DFT results

formula & symmetry & case & functional & remark & net spin moment of the cell [μB] & largest spin moment on one atom [μB] \\
\hline
Rb$_{2}$LiAsO$_{4}$ & Cmc2$_{1}$ & F$_\text{O}$ center (site 3 of 3), 1/24 substitution & DFT (LDA) & - & 1 & 0.221 \\
ilmenite-type zinc metatitanate & R-3 & Na$_\text{Ti}$ center, 1/8 substitution & optB86b-vdW & - & 3 & 0.370 \\
SnGe$_{3}$O$_{8}$ & C2 & Sb$_\text{Ge}$ center (site 2 of 2), 1/6 substitution & MN15-L & - & 1 & 0.237 \\
Y$_{3}$Sc$_{4}$N$_{7}$ & Imm2 & Si$_\text{N}$ center (site 3 of 7), 1/14 substitution & DFT (r2SCAN) & doubtful & 0.260 & 0.077 \\
Li2O & Fm-3m & Hg substituting for Li, 1 in 32 & LDA (VWN) & - & 1 & 0.196 \\
Rh2O3(II)-type alumina & - & Pb$_\text{Al}$ center, 1/16 substitution & AM05 & - & 0.926 & 0.267 \\
Sr$_{3}$Ga$_{3}$Si$_{2}$SbO$_{14}$ & P321 & Cd$_\text{Ga}$ center, 16.7% Cd-doped & DFT (PBEsol) & - & 1 & 0.193 \\
hexagonal lanthanum bromide & - & neutral V$_\text{La}$ center, 24-atom simulation cell & DFT (r2SCAN) & - & 3 & 0.303 \\
cubic calcium metasilicate perovskite & - & Au$_\text{Ca}$ center, 1/8 substitution & hybrid DFT (HSE06) & - & 1 & 0.571 \\
Cd$_{3}$ZnS$_{3}$Se & Cm & Cu$_\text{Zn}$ center, 1/4 substitution & DFT (r2SCAN) & doubtful: the moment doesn't fit the electron count, so bands are partly filled on this k-mesh & 0.789 & 0.304 \\
CuCoSnS$_{4}$ & Imma & Sb$_\text{Co}$ center, 1/4 substitution & r2SCAN+rVV10 & doubtful: the moment doesn't fit the electron count, so bands are partly filled on this k-mesh & 1.092 & 0.793 \\
Mg$_{2}$SiO$_{4}$ (magnesium orthosilicate) & Cmc2$_{1}$ & Nb$_\text{Si}$ center, 1/6 substitution & DFT (PBEsol) & - & 1 & 0.430 \\
MnPSe$_{4}$ & C2/m & As$_\text{Se}$ center (next to 1 Mn and 2 P), 1/24 substitution & hybrid DFT (HSE06) & - & 15.53 & 3.630 \\
Hg$_{3}$SeTe$_{2}$ & P3m1 & neutral Hg$_\text{Se}$ center (site 2 of 2), 36-atom simulation cell & DFT (r2SCAN) & doubtful & 0.222 & 0.026 \\
MgY$_{2}$HfO$_{6}$ & P2$_{1}$/c & neutral V$_\text{Y}$ center, 40-atom simulation cell & DFT (r2SCAN) & - & 3 & 0.722 \\
Y$_{2}$MnS$_{4}$ & I4$_{1}$/amd & La$_\text{Y}$ center, 1/8 substitution & DFT (r2SCAN) & - & 20 & 4.446 \\
TiVO$_{4}$ & Pca2$_{1}$ & Cr$_\text{V}$ center, 25% Cr-doped & DFT (PBEsol) & - & 5 & 2.229 \\
Mn$_{2}$CoAl & F-43m & substitutional vanadium on the manganese site (next to 4 Co and 4 Mn), 1/16 substitution & DFT (PBEsol) & doubtful & 14.01 & 2.393 \\
Ti$_{4}$Pt$_{3}$NiGe$_{4}$ & Amm2 & neutral V$_\text{Ge}$ center (next to 1 Ni, 3 Pt and 6 Ti), 24-atom simulation cell & r2SCAN+rVV10 & doubtful & 0.281 & 0.077 \\
CaAl$_{2}$O$_{4}$ (monocalcium aluminate) & P2$_{1}$/m & C$_\text{O}$ center (site 2 of 4), 1/32 substitution & DFT (PBEsol) & - & 2 & 0.962 \\
SrO$_{2}$ (strontium peroxide) & Cmcm & La$_\text{Sr}$ center, 1/12 substitution & HLE17 & - & 1.006 & 0.462 \\
ilmenite-type zinc metastannate & R-3 & Be$_\text{Sn}$ center, 1/8 substitution & PBEsol+U & - & 1.999 & 0.304 \\
Cd$_{4}$Zn$_{4}$S$_{3}$Se$_{5}$ & P3m1 & Sb$_\text{Se}$ center (site 2 of 5), 1/15 substitution & r2SCAN+D3(BJ) & doubtful: the moment doesn't fit the electron count, so bands are partly filled on this k-mesh & 0.750 & 0.228 \\
La$_{2}$ScFeO$_{6}$ & P-1 & neutral V$_\text{O}$ center (site 2 of 3), 30-atom simulation cell & r2SCAN+rVV10 & not the ground state & 13 & 3.823 \\